DFT results

crystal, space group, system, method, remark, result, lab value
Al2AsSb, R3m, -, DFT-PBE, -, cell volume per atom 26.9 Å³ per atom, -
HgCd2SSe2, Imm2, -, PBE0@PBE, -, computed electronic band gap 1.51 eV, -
Ta4NiC3, P63/mmc, -, DFT-PBE, -, "computed gap between occupied and unoccupied bands at the sampled k-points (may overestimate the band gap, reported as 0 below 0.1 eV) 0.00 eV", -
ReO3-type WO3, -, "(001) biaxial strain, ε = -1%", DFT-PBEsol, -, strain energy E_s 6.314 meV/atom; mean in-plane stress σ_∥ (positive = tensile) -7.251 GPa, -
Sc2InN3, I4/mmm, "(001) biaxial strain, ε = -1.5%", DFT-PBE, -, minimum optical phonon frequency ω_min at the Γ point (imaginary modes negative) 133.8 1/cm, -
rock-salt InN, -, -, DFT (LDA), -, computed minimum direct band gap 1.007 eV, "InN (P63mc): band gap = 0.7 eV (300 K, direct)"
Pb2TiVS6, Pmm2, "(001) biaxial strain, ε = +0.8%", DFT (LDA), -, DOS at the Fermi level 0.329 states/eV per atom; spin polarisation in the vicinity of the Fermi level 73.42 %; maximum atom-resolved spin moment 0.687 μ_B; strain energy E_s 0.436 meV/atom; mean in-plane stress σ_∥ (positive = tensile) 0.422 GPa, -
α-quartz SiO2, P3221, -2% uniaxial strain along [0001], non-SCC DFTB (tight binding), -, strain energy E_s 1.048 meV/atom; uniaxial normal stress (compression negative) -1.397 GPa, -
Cr4AlSnC2, P-6m2, -, PET-OMat-S (machine-learned potential), -, incompressibility 142 GPa, -
FeWSn2, P21, "(010) biaxial strain, ε = +0.8%", PET-OMat-S (machine-learned potential), -, cell volume per atom 18.3 Å³ per atom, -
WRe3Se5Te3, P3m1, -, hybrid DFT (HSE06), -, net magnetic moment μ 0.18 μ_B/atom, -
CaHCl, P63/mmc, -, PW91, -, computed electronic band gap 3.58 eV, -
WMoSe2Te2, P3m1, "(0001) biaxial strain, ε = +3%", rev-vdW-DF2, -, unit cell dimension a 3.520 angstrom; c 13.40 angstrom; D_calc 8.002 g/cm^3; avg. NN distance r_NN 2.635 angstrom; distance from selenium to the closest atom in its first coordination shell 2.581 angstrom; distance from selenium to the furthest atom in its first coordination sphere 2.585 angstrom, -
NbO2, Pbca, -, DFT-PBE, -, distance from oxygen to the furthest atom in its first coordination sphere 2.209 angstrom, -
elpasolite Rb2KInF6, -, -, DFT-PBE, -, reciprocal of the direction-averaged inverse hole effective mass 2.194 m0, -
KNa3Ga6, I4mm, +3% biaxial strain in the (001) plane, DFT (LDA), -, computed electronic band gap 0.00 eV, -
CoNiSbI, P3m1, -, DFT (LDA), -, cell volume per atom 21.3 Å³ per atom, -
Cd5S4Te, R3m, under uniaxial strain of +0.75% in the [0001] direction, DFT-PBEsol, -, unit cell dimension a 4.201 angstrom; c 52.19 angstrom; D_calc 5.109 g/cm^3; avg. NN distance r_NN 2.553 angstrom; distance from tellurium to the closest atom in its first coordination shell 2.739 angstrom; distance from tellurium to the furthest atom in its first coordination sphere 2.811 angstrom, -
FeMn2PtNi4, P4mm, -, DFT (r2SCAN), -, mean density of states in a window of roughly ±0.2 eV centred on E_F 0.571 states/eV per atom; spin polarisation in the vicinity of the Fermi level -42.72 %; maximum atom-resolved spin moment 3.744 μ_B, -
MgZnSe2, R3m, -, DFT-PBEsol, -, cell volume per atom 24.2 Å³ per atom, -
YAlN2, I41/amd, -, SevenNet-l3i5 (machine-learned potential), -, cell volume per atom 12.0 Å³ per atom, -
AgAl, R-3m, under uniaxial strain of +0.8% in the [0001] direction, DFT-PBE, without LO-TO splitting, highest optical phonon frequency at Γ 238 1/cm, -
Sn2HfTiO6, I4mm, -, DFT-PBEsol, -, cell volume per atom 13.2 Å³ per atom, -
BaAg5, P6/mmm, fixed BaSn5 cell, MACE-MPA-0 (machine-learned potential), without LO-TO splitting, highest optical phonon frequency at Γ 114 1/cm, -